C16H10ZnN4S4 (space group C2, #5) / HSE06+D3(BJ) / calculated lowest direct bandgap 3.691 eV / harmonic mean of the directional hole effective masses 3.771 m_e
layered perovskite Sr2Nb2O7 (space group Cmc2_1, #36), -2.4% uniaxial strain parallel to [001] / DFT-r2SCAN / calculated bandgap 3.06 eV [experimental value: unstrained Sr2Nb2O7 ((110) layered perovskite, Cmc21): band gap 4.1 eV]